* Hg2MgSe6Zn3 (space group P1, no. 1): MACE-MPA-0 (machine-learned potential) bulk modulus 48 GPa
* Li3PS2Se2 (space group C2, no. 5), neutral point defect V_Se, 32-atom host supercell, chemical potentials taken from the elemental phases: RPBE (remark: doubtful: it includes the strain energy of another functional's geometry) formation energy 0.82 eV
* Ba2ZnO3 (space group C2/c), (001) surface, 18.7 Å film: LDA (remark: doubtful: it includes the strain energy of another functional's geometry) surface energy 1.12 J/m2
* Mo2Nb2W (space group I4/mmm, no. 139), (101) facet, thickness t = 6.3 Å: PBE surface energy 3.13 J/m2
* barium titanium oxide (space group Amm2, no. 38), point defect Ga_Ti, x_Ga = 25%: PBE lattice constant a 4.017 Å, lattice constant b 5.743 Å, lattice constant c 5.750 Å, mean distance from the doped site to its 4 nearest neighbours 2.054 Å, change in volume per atom -1.572 %
* δ-WN (space group P-6m2), (11-20) surface, 4.3 Å film: PBEsol surface energy 2.28 J/m2
* CMgMn3 (space group Pm-3m, no. 221): PBEsol (remark: doubtful) bulk modulus 108 GPa
* ordered Sn0.25Si0.75 (space group Fmm2, no. 42): PET-OMAD-S (machine-learned potential) shear modulus (Hill average) 29.66 GPa, Young's modulus (Hill average) 77.41 GPa, Poisson's ratio (Hill average) 0.305, Vickers hardness (empirical estimate) 4.479 GPa, longitudinal speed of sound in a polycrystal 5.542 km/s, transverse speed of sound in a polycrystal 2.936 km/s
* distrontium cuprate (space group Immm, no. 71), point defect Y_Sr, x_Y = 10%: PBE density of states within about 0.4 eV of the Fermi level 0.181 states/eV per atom
* NbTe4W (space group Pmn21, no. 31), two-dimensional crystal, number of layers: 4: LDA density of states within about 0.2 eV of the Fermi level 0.393 states/eV per atom
* zirconium oxide (space group Pnma, no. 62), (001) facet, thickness t = 19.4 Å: HSEsol electron affinity 1.80 eV; vs experiment: ZrO2 (phase not stated): electron affinity 2.5 eV
* 2H-molybdenum diselenide (space group P63/mmc, no. 194), point defect Bi_Mo, 1-in-8 doping, with +3% equibiaxial strain parallel to (0001): PET-OMat-S+D3(BJ) (machine-learned potential) substitution energy 4.23 eV
* RuAl, (110) film, about 12 Å thick: PBE density of states within about 0.2 eV of the Fermi level 0.888 states/eV per atom
* ordered Ge0.5Sn0.5O2 (space group P21/c, no. 14), (001) facet, thickness t = 5.1 Å: PBE surface energy 1.13 J/m2
* Mo2N4TaW (space group P-6m2, no. 187), neutral point defect W_Mo, 32-atom host supercell, chemical potentials taken from the elemental phases: r2SCAN+SOC (remark: doubtful: it includes the strain energy of another functional's geometry) formation energy 0.61 eV
* silicon carbide (space group P3m1, no. 156), point defect Mo_Si (site 2 of 5), site fraction 1/20: MACE-MPA-0 (machine-learned potential) substitution energy 3.30 eV